Relaxed structures from a DFT study of an O vacancy near the interface of nitrided SiO2 on the polar faces of 4H-SiC

They can include metastable forms and reference structures, such as a clean host or a free molecule. Learned potentials proposed many of the starting structures, and made any amorphous part.

A reaction's end (C83H4N13O61Si122, charge +1), relaxed in r2SCAN:
283
Lattice="11.0972 0 0 -0.4268 11.089 0 -0.4669 -0.38 26.8402" pbc="T T T"
C 7.988 0.715 0.558
C 2.032 2.076 0.726
C 3.29 7.296 0.699
C 0.211 7.96 0.692
C 10.135 2.951 0.807
C 6.343 6.523 0.758
N 5.009 1.386 0.93
C 1.219 5.069 0.869
N 8.379 8.796 0.889
N 5.41 9.575 0.869
N 2.454 10.259 0.947
N 10.547 10.982 0.901
N 7.099 3.616 0.977
N 4.198 4.293 0.976
N 9.254 5.833 1.009
Si 9.734 1.146 1.314
Si 5.032 7.861 1.283
Si 1.998 8.56 1.334
Si 10.05 9.299 1.298
Si 7.107 10.016 1.257
Si 1.581 0.335 1.363
Si 6.683 1.912 1.36
Si 3.763 2.598 1.369
Si 0.768 3.344 1.435
Si 8.78 4.144 1.436
Si 5.846 4.785 1.439
Si 2.949 5.523 1.429
Si 8.053 7.085 1.403
Si 4.143 10.766 1.364
Si -0.154 6.259 1.469
C 9.689 1.14 3.219
C 6.714 1.863 3.249
C 4.998 7.779 3.2
C 1.997 8.503 3.232
C 10.13 9.246 3.213
C 7.134 10.035 3.188
C 1.582 0.385 3.253
C 3.718 2.597 3.264
C 0.75 3.341 3.3
C 8.836 4.094 3.303
C 5.86 4.833 3.306
C 2.887 5.569 3.298
C -0.115 6.293 3.32
C 7.984 7.063 3.28
C 4.147 10.739 3.252
Si 8.842 10.492 3.846
Si 6.281 0.145 3.878
Si 3.292 0.874 3.891
Si 0.305 1.61 3.886
Si 8.412 2.359 3.891
Si 5.431 3.095 3.901
Si 2.459 3.834 3.914
Si 10.552 4.567 3.924
Si 7.561 5.334 3.921
Si 4.588 6.068 3.904
Si 1.596 6.792 3.907
Si 9.694 7.544 3.904
Si 6.704 8.303 3.858
Si 3.715 9.011 3.862
Si 0.726 9.744 3.872
C 6.282 0.139 5.783
C 3.296 0.874 5.788
C 0.305 1.609 5.78
C 8.418 2.353 5.786
C 5.438 3.095 5.791
C 2.453 3.836 5.799
C 10.554 4.572 5.804
C 7.563 5.327 5.804
C 4.586 6.065 5.794
C 1.593 6.793 5.799
C 9.694 7.539 5.793
C 6.701 8.284 5.77
C 3.717 9.005 5.773
C 0.732 9.738 5.773
C 8.842 10.482 5.756
Si 1.587 0.372 6.393
Si 9.695 1.111 6.39
Si 6.713 1.861 6.412
Si 3.733 2.6 6.405
Si 0.741 3.337 6.404
Si 8.839 4.086 6.403
Si 5.858 4.825 6.415
Si 2.881 5.564 6.409
Si -0.122 6.306 6.405
Si 7.985 7.052 6.412
Si 5.001 7.786 6.411
Si 2.013 8.515 6.414
Si 10.122 9.26 6.405
Si 7.134 10 6.401
Si 4.147 10.73 6.406
C 1.59 0.364 8.279
C 9.695 1.103 8.275
C 6.713 1.86 8.307
C 3.739 2.601 8.288
C 0.741 3.336 8.29
C 8.834 4.088 8.281
C 5.855 4.82 8.308
C 2.884 5.561 8.292
C -0.127 6.309 8.287
C 7.988 7.044 8.311
C 5.001 7.777 8.308
C 2.012 8.511 8.319
C 10.124 9.259 8.306
C 7.134 9.994 8.302
C 4.147 10.726 8.309
Si -0.113 -0.107 8.927
Si 7.993 0.627 8.931
Si 5.004 1.365 8.932
Si 2.04 2.08 8.879
Si 10.099 2.836 8.864
Si 7.138 3.591 8.93
Si 4.151 4.324 8.935
Si 1.169 5.094 8.883
Si 9.274 5.804 8.927
Si 6.279 6.544 8.936
Si 3.296 7.278 8.944
Si 0.299 8.021 8.943
Si 8.417 8.77 8.934
Si 5.429 9.494 8.94
Si 2.438 10.235 8.942
C 2.051 2.07 10.746
C 10.092 2.83 10.719
C -0.105 -0.102 10.842
C 7.995 0.629 10.836
C 5 1.362 10.834
C 7.145 3.593 10.829
C 4.154 4.321 10.847
C 1.171 5.104 10.75
C 9.279 5.798 10.836
C 6.283 6.538 10.837
C 8.418 8.773 10.837
C 5.424 9.481 10.848
C 3.291 7.265 10.856
C 0.289 8.016 10.863
C 2.432 10.228 10.863
Si 0.736 3.332 11.149
Si 9.713 1.139 11.441
Si 6.707 1.869 11.44
Si 8.872 4.059 11.434
Si 7.995 7.04 11.434
Si 1.596 0.398 11.473
Si 3.713 2.596 11.454
Si 5.869 4.814 11.467
Si 2.856 5.532 11.469
Si -0.115 6.274 11.48
Si 4.998 7.746 11.482
Si 2.002 8.49 11.467
Si 10.117 9.274 11.466
Si 7.128 9.997 11.461
Si 4.151 10.723 11.456
C 0.738 3.326 12.877
C 9.731 1.163 13.35
C 6.689 1.879 13.314
C 7.997 7.045 13.309
C 3.695 2.605 13.369
C 8.907 4.046 13.361
C 5.903 4.819 13.384
C 2.845 5.485 13.409
C 4.979 7.712 13.409
C 1.989 8.484 13.371
C 10.114 9.302 13.398
C 7.121 10.003 13.358
C 4.146 10.706 13.356
C 1.601 0.434 13.49
C -0.12 6.251 13.453
Si 0.353 1.847 13.904
Si 8.409 2.355 13.932
Si 2.22 3.725 13.89
Si -0.37 4.376 13.905
Si 7.65 5.31 13.914
Si 3.716 8.978 13.922
Si 0.732 9.781 13.95
Si 6.264 0.158 13.953
Si 3.349 0.887 14
Si 5.426 3.119 13.993
Si 4.565 5.951 14.047
Si 1.597 6.693 14.045
Si 9.662 7.564 13.965
Si 6.703 8.257 13.978
Si 8.809 10.552 13.981
C 0.743 3.3 15.202
H 0.521 8.321 15.257
O 7.881 5.406 15.544
H 6.707 8.241 15.46
O 3.625 0.946 15.63
O 8.386 2.194 15.573
O 3.573 8.901 15.574
O 8.56 10.737 15.624
N 6.294 0.409 15.698
O 4.547 5.679 15.693
N 9.476 7.728 15.698
N 5.36 3.098 15.758
N 0.735 9.199 15.758
N 1.682 6.729 15.855
Si 7.915 0.762 16.205
Si 5.042 1.458 16.299
H 0.731 3.282 16.291
Si 2.283 8.305 16.306
Si 8.912 6.26 16.434
Si 4.984 4.489 16.738
O 10.307 5.428 16.73
Si -0.548 8.433 16.877
Si 0.503 6.377 17.156
O 6.075 5.175 17.74
O 7.886 0.89 17.782
O 3.871 3.924 17.823
O 8.173 6.758 17.757
O 4.848 1.504 17.909
O 2.484 8.4 17.864
O 10.088 9.346 18.09
Si 6.819 6.356 18.55
O 1.066 5.845 18.598
Si 3.928 2.576 18.74
O 5.899 7.685 18.709
O 0.171 0.603 18.905
O 2.423 1.998 18.919
Si 7.584 0.322 19.255
O 5.91 10.364 19.288
Si 10.005 10.364 19.343
Si 2.401 8.893 19.401
O 2.014 10.453 19.355
Si 1.648 0.766 19.583
O 8.465 10.567 19.639
Si 5.476 8.858 19.753
O 7.383 5.838 19.963
O 3.879 8.767 20.012
O 10.069 6.262 20.114
Si 0.599 6.447 20.063
O 1.281 7.941 20.09
O 7.488 1.642 20.169
O 4.551 2.757 20.21
O -0.441 9.849 20.745
O 8.901 3.885 20.817
Si 8.755 5.514 20.761
O 6.201 8.523 21.144
O 1.414 0.908 21.189
Si 7.91 2.697 21.333
O 1.159 5.722 21.391
Si 5.097 2.61 21.725
O 6.518 3.388 21.818
Si 0.213 10.759 21.936
O 5.438 1.082 22.162
O 8.568 6.084 22.245
O 7.689 10.435 22.155
O 8.618 1.877 22.539
Si 6.652 9.246 22.505
O 3.975 3.131 22.744
O 1.28 9.96 22.846
O 10.559 0.189 22.881
Si 8.977 0.377 23.049
Si 1.281 5.815 23.006
O 5.387 9.86 23.292
O 2.338 6.953 23.447
O 7.366 8.159 23.412
O 1.827 4.396 23.513
Si 7.726 6.602 23.503
Si 5.303 0.273 23.562
O 6.388 5.708 23.667
O -0.11 6.152 23.738
O 3.745 0.239 23.904
Si 3.173 3.681 24.027
Si 2.063 10.381 24.21
O 8.589 0.019 24.592
O 4.592 7.331 24.688
O 6.134 0.935 24.8
O 4.184 4.699 24.77
Si 5.289 5.87 24.831
O 8.625 6.541 24.824
Si 2.996 7.535 24.799
O 2.59 9.07 24.961
O 2.635 2.559 25.058
Si 10.12 6.066 25.106
O 1.525 0.148 25.167
O -0.052 2.17 25.217
O 8.277 2.387 25.36
Si 7.592 0.896 25.54
O 9.992 4.483 25.464
Si 1.425 1.677 25.697
Si 9.741 2.927 25.832
O 2.532 6.703 26.121
O -0.287 7.161 26.121
O 6.123 5.865 26.207
H 0.796 4.693 26.619

A reaction's end (C83H4N13O61Si122, charge +1), relaxed in r2SCAN:
283
Lattice="11.0972 0 0 -0.4268 11.089 0 -0.4669 -0.38 26.8402" pbc="T T T"
C 7.989 0.712 0.553
C 2.032 2.073 0.725
C 3.291 7.297 0.703
C 0.211 7.958 0.695
C 10.135 2.949 0.805
C 6.346 6.521 0.758
N 5.008 1.383 0.928
C 1.219 5.067 0.868
N 8.379 8.793 0.89
N 5.41 9.572 0.869
N 2.453 10.256 0.946
N 10.547 10.979 0.901
N 7.099 3.613 0.975
N 4.198 4.291 0.975
N 9.254 5.831 1.009
Si 9.734 1.143 1.313
Si 5.033 7.859 1.284
Si 1.997 8.558 1.338
Si 10.05 9.297 1.3
Si 7.107 10.013 1.256
Si 1.581 0.332 1.362
Si 6.683 1.909 1.358
Si 3.763 2.596 1.368
Si 0.768 3.342 1.434
Si 8.78 4.142 1.435
Si 5.846 4.782 1.437
Si 2.949 5.521 1.429
Si 8.053 7.083 1.406
Si 4.143 10.764 1.364
Si -0.154 6.257 1.47
C 9.688 1.137 3.217
C 6.713 1.859 3.248
C 4.998 7.776 3.201
C 1.996 8.5 3.234
C 10.129 9.243 3.214
C 7.133 10.032 3.187
C 1.582 0.382 3.253
C 3.718 2.595 3.264
C 0.75 3.338 3.299
C 8.835 4.091 3.303
C 5.86 4.831 3.305
C 2.886 5.566 3.297
C -0.116 6.29 3.321
C 7.984 7.06 3.281
C 4.146 10.736 3.252
Si 8.841 10.489 3.846
Si 6.28 0.142 3.878
Si 3.291 0.871 3.891
Si 0.304 1.607 3.886
Si 8.411 2.355 3.89
Si 5.43 3.092 3.9
Si 2.458 3.831 3.914
Si 10.551 4.564 3.924
Si 7.56 5.331 3.921
Si 4.587 6.065 3.904
Si 1.595 6.789 3.908
Si 9.694 7.541 3.905
Si 6.703 8.3 3.859
Si 3.714 9.008 3.863
Si 0.725 9.741 3.874
C 6.279 0.135 5.783
C 3.294 0.871 5.788
C 0.304 1.605 5.779
C 8.416 2.349 5.785
C 5.436 3.091 5.791
C 2.452 3.832 5.8
C 10.553 4.567 5.805
C 7.561 5.323 5.804
C 4.584 6.062 5.794
C 1.592 6.789 5.8
C 9.692 7.535 5.794
C 6.699 8.281 5.771
C 3.715 9.002 5.774
C 0.73 9.734 5.774
C 8.839 10.478 5.755
Si 1.585 0.368 6.394
Si 9.693 1.107 6.389
Si 6.71 1.856 6.412
Si 3.731 2.597 6.407
Si 0.74 3.332 6.404
Si 8.837 4.081 6.402
Si 5.856 4.821 6.415
Si 2.881 5.561 6.41
Si -0.124 6.302 6.405
Si 7.982 7.048 6.412
Si 4.998 7.782 6.412
Si 2.012 8.511 6.416
Si 10.121 9.256 6.406
Si 7.132 9.996 6.401
Si 4.145 10.726 6.408
C 1.588 0.359 8.28
C 9.693 1.098 8.274
C 6.71 1.856 8.306
C 3.736 2.596 8.291
C 0.74 3.329 8.29
C 8.831 4.082 8.279
C 5.851 4.815 8.307
C 2.882 5.557 8.294
C -0.128 6.304 8.288
C 7.984 7.04 8.31
C 4.996 7.773 8.309
C 2.01 8.507 8.32
C 10.122 9.255 8.306
C 7.131 9.989 8.302
C 4.143 10.721 8.311
Si -0.113 -0.11 8.928
Si 7.99 0.623 8.93
Si 5.001 1.36 8.935
Si 2.039 2.071 8.884
Si 10.097 2.83 8.862
Si 7.133 3.586 8.928
Si 4.148 4.319 8.94
Si 1.169 5.086 8.88
Si 9.27 5.798 8.92
Si 6.274 6.54 8.933
Si 3.292 7.274 8.95
Si 0.297 8.018 8.943
Si 8.415 8.767 8.933
Si 5.424 9.49 8.941
Si 2.434 10.23 8.95
C 10.09 2.824 10.716
C 1.171 5.092 10.746
C -0.106 -0.103 10.841
C 7.991 0.625 10.835
C 4.995 1.357 10.837
C 2.048 2.056 10.751
C 7.14 3.587 10.828
C 9.274 5.791 10.828
C 6.274 6.533 10.835
C 8.417 8.77 10.838
C 5.418 9.477 10.849
C 4.15 4.316 10.854
C 3.283 7.263 10.865
C 0.286 8.013 10.862
C 2.427 10.222 10.87
Si 0.736 3.32 11.148
Si 9.711 1.133 11.438
Si 6.701 1.863 11.44
Si 8.867 4.051 11.424
Si 7.984 7.033 11.414
Si 1.592 0.384 11.503
Si 3.707 2.589 11.461
Si 5.866 4.808 11.471
Si 2.851 5.529 11.477
Si -0.111 6.263 11.456
Si 4.991 7.744 11.485
Si 1.993 8.491 11.487
Si 10.123 9.28 11.464
Si 7.122 9.994 11.456
Si 4.144 10.718 11.462
C 0.74 3.309 12.876
C 9.728 1.155 13.346
C 6.684 1.874 13.315
C 8.904 4.033 13.346
C 7.979 7.034 13.298
C 3.688 2.598 13.378
C 5.904 4.816 13.395
C 2.832 5.486 13.418
C -0.123 6.245 13.417
C 4.976 7.709 13.416
C 1.981 8.478 13.388
C 10.111 9.303 13.399
C 7.114 10 13.352
C 4.139 10.702 13.36
C 1.588 0.399 13.514
Si 9.654 7.564 13.821
Si 0.357 1.828 13.911
Si 8.407 2.342 13.925
Si 2.214 3.724 13.894
Si -0.375 4.363 13.882
Si 7.659 5.293 13.914
Si 3.706 8.974 13.932
Si 6.255 0.154 13.954
Si 3.333 0.875 14.014
Si 5.42 3.113 13.997
Si 6.696 8.259 13.968
Si 8.803 10.547 13.97
Si 4.556 5.95 14.052
Si 1.59 6.716 14.056
Si 0.724 9.727 14.095
C 0.724 3.307 15.201
O 7.969 5.374 15.543
H -0.47 7.089 15.465
H 6.771 8.229 15.453
O 3.635 0.953 15.639
O 8.396 2.176 15.566
N 9.728 7.582 15.642
O 3.566 8.902 15.575
O 8.555 10.706 15.618
N 6.297 0.402 15.7
O 4.542 5.677 15.696
N 5.371 3.099 15.763
N 1.639 6.769 15.85
N 0.794 9.389 15.857
Si 7.92 0.746 16.201
Si 5.05 1.457 16.304
H 0.704 3.299 16.29
Si 2.205 8.406 16.274
Si 8.962 6.197 16.488
Si 4.997 4.493 16.737
O 10.358 5.454 16.892
Si -0.351 8.563 16.877
Si 0.59 6.424 17.243
O 6.108 5.199 17.709
O 8.143 6.872 17.665
O 7.903 0.885 17.777
O 3.9 3.938 17.837
O 2.497 8.37 17.846
O 4.866 1.512 17.916
O 10.015 9.343 18.06
Si 6.829 6.402 18.509
Si 3.94 2.581 18.743
O 1.159 5.854 18.656
O 5.9 7.711 18.696
O 0.186 0.593 18.866
O 2.433 2.006 18.905
Si 7.596 0.347 19.26
O 5.926 10.386 19.3
Si 10.005 10.368 19.317
O 2.035 10.458 19.32
Si 2.423 8.897 19.37
Si 1.659 0.762 19.549
O 8.481 10.612 19.665
Si 5.487 8.879 19.751
O 7.45 5.87 19.89
O 3.893 8.787 20.004
O 10.114 6.278 20.117
Si 0.647 6.468 20.099
O 1.315 7.964 20.109
O 7.491 1.682 20.152
O 4.551 2.765 20.217
Si 8.785 5.542 20.745
O -0.428 9.843 20.712
O 8.911 3.914 20.821
O 6.215 8.522 21.136
O 1.417 0.902 21.156
Si 7.915 2.724 21.328
O 1.19 5.73 21.419
Si 5.104 2.627 21.729
O 6.523 3.413 21.813
Si 0.216 10.757 21.906
O 5.455 1.1 22.163
O 8.557 6.129 22.216
O 7.667 10.457 22.15
O 8.622 1.893 22.528
Si 6.646 9.257 22.499
O 10.554 0.188 22.843
O 3.984 3.144 22.753
O 1.277 9.968 22.832
Si 8.978 0.39 23.034
Si 1.296 5.822 23.032
O 5.367 9.862 23.272
O 7.364 8.182 23.418
O 1.836 4.402 23.543
Si 7.727 6.625 23.492
O 2.35 6.962 23.462
Si 5.301 0.279 23.553
O 6.39 5.728 23.659
O -0.106 6.156 23.742
O 3.741 0.258 23.882
Si 3.186 3.686 24.041
Si 2.063 10.393 24.193
O 8.602 0.031 24.58
O 4.603 7.342 24.706
O 6.138 0.924 24.797
O 4.198 4.706 24.78
Si 5.301 5.881 24.834
O 8.629 6.549 24.808
Si 3.008 7.553 24.809
O 2.603 9.091 24.951
O 2.648 2.56 25.069
Si 10.118 6.069 25.106
O 1.524 0.155 25.155
O -0.047 2.181 25.214
O 8.277 2.389 25.358
Si 7.598 0.894 25.534
O 9.985 4.486 25.463
Si 1.429 1.68 25.695
Si 9.741 2.929 25.83
O 2.53 6.72 26.124
O -0.291 7.162 26.124
O 6.139 5.868 26.208
H 0.795 4.691 26.618

A reaction's end (C83H4N13O61Si122, charge +1), relaxed in r2SCAN:
283
Lattice="11.0972 0 0 -0.4268 11.089 0 -0.4669 -0.38 26.8402" pbc="T T T"
C 7.991 0.715 0.556
C 2.034 2.075 0.724
C 3.292 7.298 0.698
C 0.213 7.961 0.694
C 10.137 2.952 0.807
C 6.344 6.525 0.758
N 5.012 1.387 0.93
C 1.221 5.069 0.869
N 8.381 8.797 0.89
N 5.412 9.575 0.87
N 2.457 10.26 0.946
N 10.55 10.982 0.902
N 7.102 3.617 0.977
N 4.201 4.294 0.976
N 9.257 5.834 1.01
Si 9.737 1.146 1.315
Si 5.034 7.863 1.285
Si 2 8.562 1.336
Si 10.052 9.3 1.301
Si 7.11 10.017 1.259
Si 1.584 0.335 1.364
Si 6.686 1.913 1.361
Si 3.766 2.599 1.369
Si 0.771 3.345 1.435
Si 8.783 4.146 1.438
Si 5.849 4.786 1.44
Si 2.951 5.524 1.43
Si 8.055 7.086 1.405
Si 4.146 10.767 1.366
Si -0.152 6.26 1.472
C 9.691 1.141 3.219
C 6.717 1.864 3.25
C 5.001 7.78 3.202
C 2 8.505 3.233
C 10.133 9.247 3.215
C 7.136 10.036 3.189
C 1.586 0.386 3.254
C 3.721 2.599 3.265
C 0.753 3.342 3.3
C 8.839 4.096 3.305
C 5.863 4.835 3.307
C 2.89 5.571 3.298
C -0.112 6.295 3.322
C 7.987 7.064 3.281
C 4.15 10.74 3.254
Si 8.845 10.494 3.848
Si 6.284 0.146 3.881
Si 3.295 0.876 3.893
Si 0.308 1.611 3.888
Si 8.415 2.36 3.893
Si 5.434 3.096 3.902
Si 2.462 3.836 3.916
Si 10.555 4.568 3.926
Si 7.564 5.336 3.924
Si 4.591 6.07 3.906
Si 1.599 6.794 3.909
Si 9.697 7.546 3.907
Si 6.707 8.305 3.861
Si 3.718 9.013 3.865
Si 0.729 9.746 3.875
C 6.285 0.141 5.785
C 3.299 0.876 5.79
C 0.309 1.611 5.782
C 8.421 2.355 5.788
C 5.441 3.097 5.793
C 2.456 3.838 5.801
C 10.558 4.573 5.807
C 7.567 5.329 5.806
C 4.589 6.067 5.796
C 1.597 6.795 5.801
C 9.697 7.541 5.795
C 6.704 8.287 5.772
C 3.72 9.008 5.775
C 0.736 9.74 5.776
C 8.845 10.484 5.758
Si 1.59 0.373 6.397
Si 9.699 1.113 6.394
Si 6.716 1.862 6.415
Si 3.736 2.603 6.409
Si 0.745 3.338 6.407
Si 8.843 4.088 6.406
Si 5.861 4.827 6.418
Si 2.885 5.567 6.412
Si -0.118 6.308 6.409
Si 7.988 7.054 6.415
Si 5.004 7.788 6.414
Si 2.017 8.517 6.418
Si 10.126 9.262 6.409
Si 7.138 10.002 6.404
Si 4.151 10.732 6.41
C 1.594 0.366 8.283
C 9.7 1.106 8.278
C 6.717 1.863 8.309
C 3.742 2.603 8.291
C 0.746 3.337 8.294
C 8.838 4.09 8.283
C 5.859 4.823 8.311
C 2.888 5.564 8.295
C -0.122 6.311 8.291
C 7.992 7.047 8.314
C 5.004 7.78 8.311
C 2.017 8.514 8.322
C 10.129 9.262 8.309
C 7.138 9.996 8.305
C 4.151 10.728 8.312
Si -0.107 -0.105 8.934
Si 7.997 0.63 8.934
Si 5.008 1.368 8.935
Si 2.044 2.08 8.886
Si 10.104 2.838 8.868
Si 7.141 3.593 8.931
Si 4.155 4.327 8.94
Si 1.174 5.095 8.887
Si 9.278 5.807 8.927
Si 6.283 6.548 8.939
Si 3.3 7.281 8.95
Si 0.304 8.025 8.948
Si 8.423 8.774 8.939
Si 5.433 9.497 8.944
Si 2.441 10.238 8.95
C 10.097 2.833 10.724
C -0.1 -0.099 10.847
C 7.999 0.632 10.839
C 5.004 1.367 10.836
C 2.054 2.067 10.753
C 7.148 3.596 10.832
C 1.176 5.103 10.754
C 9.284 5.801 10.837
C 6.288 6.543 10.841
C 8.427 8.778 10.842
C 4.157 4.325 10.851
C 3.294 7.27 10.862
C 0.295 8.02 10.867
C 5.429 9.484 10.851
C 2.436 10.231 10.867
Si 0.743 3.331 11.154
Si 9.718 1.14 11.443
Si 6.711 1.872 11.442
Si 8.874 4.063 11.43
Si 8.002 7.046 11.435
Si 1.599 0.392 11.5
Si 3.715 2.598 11.458
Si 5.872 4.818 11.469
Si 2.86 5.538 11.476
Si -0.107 6.278 11.476
Si 5.001 7.751 11.487
Si 2.005 8.499 11.483
Si 10.129 9.28 11.481
Si 7.133 9.999 11.462
Si 4.154 10.727 11.458
C 0.746 3.32 12.884
C 6.695 1.884 13.318
C 8.011 7.049 13.313
C 9.735 1.164 13.354
C 3.696 2.607 13.375
C 8.909 4.051 13.363
C 5.906 4.823 13.389
C 2.843 5.496 13.415
C -0.109 6.253 13.445
C 4.986 7.718 13.416
C 1.997 8.489 13.379
C 10.123 9.303 13.406
C 7.126 10.007 13.361
C 4.151 10.714 13.352
C 1.598 0.41 13.505
Si 0.364 1.831 13.909
Si 8.415 2.355 13.93
Si 2.229 3.737 13.888
Si -0.365 4.386 13.877
Si 7.652 5.317 13.902
Si 9.694 7.57 13.947
Si 3.719 8.989 13.926
Si 6.266 0.16 13.951
Si 3.341 0.883 14.004
Si 5.427 3.121 13.995
Si 6.71 8.261 13.973
Si 8.818 10.548 13.981
Si 4.563 5.959 14.052
Si 1.599 6.731 14.05
Si 0.731 9.734 14.072
C 0.74 3.311 15.206
O 7.896 5.426 15.55
H 6.727 8.236 15.459
O 3.632 0.956 15.631
O 8.402 2.205 15.579
O 3.573 8.953 15.573
O 8.565 10.74 15.625
N 6.302 0.413 15.697
O 4.558 5.678 15.698
N 9.515 7.748 15.686
N 5.369 3.099 15.762
N 1.713 6.78 15.829
N 0.784 9.389 15.821
Si 7.921 0.764 16.202
Si 2.205 8.442 16.244
Si 5.046 1.456 16.297
H 0.781 3.266 16.301
Si 8.81 6.403 16.415
Si 4.98 4.484 16.738
Si -0.431 8.54 16.745
O 10.29 5.498 16.763
H 10.3 4.54 16.922
Si 0.635 6.534 17.166
O 6.08 5.162 17.744
O 7.891 0.903 17.779
O 3.866 3.923 17.824
O 8.129 6.808 17.776
O 2.455 8.351 17.825
O 4.847 1.503 17.908
O 10.105 9.28 18.057
O 1.048 5.833 18.584
Si 6.779 6.357 18.57
Si 3.909 2.563 18.729
O 5.847 7.669 18.719
O 0.134 0.585 18.863
O 2.396 1.992 18.876
Si 7.585 0.295 19.237
Si 2.374 8.887 19.347
Si 9.998 10.316 19.289
O 1.984 10.445 19.293
O 5.892 10.358 19.26
Si 1.616 0.753 19.529
O 8.451 10.502 19.586
Si 5.439 8.866 19.744
O 7.373 5.841 19.968
O 3.842 8.783 19.988
O 10.056 6.235 20.093
Si 0.584 6.446 20.061
O 1.263 7.935 20.062
O 7.501 1.604 20.168
O 4.512 2.731 20.209
O -0.452 9.838 20.712
O 8.887 3.867 20.78
Si 8.745 5.496 20.76
O 1.395 0.9 21.138
O 6.16 8.537 21.137
Si 7.9 2.679 21.317
O 1.144 5.725 21.387
Si 5.085 2.595 21.715
O 6.506 3.377 21.78
Si 0.2 10.756 21.898
O 7.679 10.439 22.133
O 5.441 1.072 22.161
O 8.574 6.044 22.25
O 8.608 1.881 22.537
Si 6.647 9.249 22.492
O 3.979 3.124 22.747
O 10.549 0.188 22.848
O 1.272 9.974 22.82
Si 8.97 0.376 23.034
Si 1.278 5.812 23.005
O 5.398 9.858 23.308
O 2.339 6.945 23.442
O 7.384 8.152 23.368
O 1.827 4.388 23.497
Si 7.729 6.595 23.497
Si 5.303 0.27 23.566
O 6.386 5.711 23.665
O -0.11 6.149 23.74
O 3.743 0.236 23.894
Si 3.173 3.68 24.024
Si 2.052 10.385 24.189
O 8.582 0.016 24.576
O 4.589 7.337 24.68
O 6.131 0.939 24.802
O 4.179 4.705 24.763
Si 5.285 5.876 24.829
O 8.625 6.549 24.819
Si 2.993 7.537 24.793
O 2.573 9.07 24.939
O 2.635 2.561 25.058
Si 10.118 6.068 25.109
O 1.519 0.152 25.152
O -0.051 2.175 25.215
O 8.28 2.382 25.357
Si 7.593 0.893 25.536
O 9.985 4.484 25.463
Si 1.425 1.677 25.694
Si 9.741 2.928 25.833
O 2.534 6.709 26.119
O -0.288 7.161 26.123
O 6.119 5.87 26.205
H 0.798 4.694 26.619
